DFT results

zinc-blende GaAs (F-43m), Hf on Ga's site, charge +1, no free-carrier scattering, 1e20 defects/cm³
functional: HSE06 (partly with r2SCAN force constants) + T-matrix and Boltzmann transport
remark: the same calculation in r2SCAN missed its lab check on dopants that give free carriers; the defect's scattering is probably a little low; from a small supercell, whose images affect the defect strongly
defect contribution to the mean phonon scattering rate at 0.5 THz: 0.091 ns⁻¹
defect contribution to the mean phonon scattering rate at 1 THz: 2.2 ns⁻¹
defect contribution to the mean phonon scattering rate at 1.5 THz: 43 ns⁻¹
defect contribution to the mean phonon scattering rate at 2 THz: 110 ns⁻¹
defect contribution to the mean phonon scattering rate at 3 THz: 49 ns⁻¹
defect contribution to the mean phonon scattering rate at 4 THz: 11 ns⁻¹

4H-SiC (P6_3mc, hexagonal), scandium at the carbon position, 4H phase, 1×10²⁰ cm⁻³ of off-center Sc_C(h) in the +1 charge state, akin to a vacancy-interstitial complex, without electron-phonon scattering
functional: PBEsol (partly with r2SCAN force constants) + T-matrix and Boltzmann transport
remark: the same calculation in r2SCAN missed its lab check on dopants that give free carriers; the defect's scattering is probably a little low; from a small supercell, whose images affect the defect strongly
defect contribution to the mean phonon scattering rate at 2 THz: 0.55 ns⁻¹
defect contribution to the mean phonon scattering rate at 3 THz: 3.4 ns⁻¹
defect contribution to the mean phonon scattering rate at 4 THz: 15 ns⁻¹
defect contribution to the mean phonon scattering rate at 6 THz: 210 ns⁻¹
defect contribution to the mean phonon scattering rate at 8 THz: 220 ns⁻¹
defect contribution to the mean phonon scattering rate at 12 THz: 220 ns⁻¹

cubic BAs (F-43m, cubic), interstitial tantalum atom, +1 charge state, 1 × 10²⁰ defects per cm³, excluding phonon scattering by free carriers
functional: HSE06 (partly with r2SCAN force constants) + T-matrix and Boltzmann transport
remark: the same calculation in r2SCAN missed its lab check on dopants that give free carriers; from a small supercell, whose images affect the defect strongly
defect contribution to the mean phonon scattering rate at 1.5 THz: 10 ns⁻¹
defect contribution to the mean phonon scattering rate at 2 THz: 70 ns⁻¹
defect contribution to the mean phonon scattering rate at 3 THz: 270 ns⁻¹
defect contribution to the mean phonon scattering rate at 4 THz: 190 ns⁻¹
defect contribution to the mean phonon scattering rate at 6 THz: 140 ns⁻¹
defect contribution to the mean phonon scattering rate at 8 THz: 130 ns⁻¹

diamond (C), tellurium on a lattice site, 1E20 defects/cm3, defect charge -1 e, 1 unpaired e⁻, Te relaxed away from the ideal site, free-carrier scattering not included
functional: HSE06 (partly with r2SCAN force constants) + T-matrix and Boltzmann transport
remark: the same calculation in r2SCAN missed its lab check on dopants that give free carriers; leaves out scattering by the defect's spin or reorientation; from a small supercell, whose images affect the defect strongly
defect contribution to the mean phonon scattering rate at 4 THz: 11 ns⁻¹
defect contribution to the mean phonon scattering rate at 6 THz: 340 ns⁻¹
defect contribution to the mean phonon scattering rate at 8 THz: 630 ns⁻¹
defect contribution to the mean phonon scattering rate at 12 THz: 150 ns⁻¹
defect contribution to the mean phonon scattering rate at 16 THz: 210 ns⁻¹
defect contribution to the mean phonon scattering rate at 24 THz: 200 ns⁻¹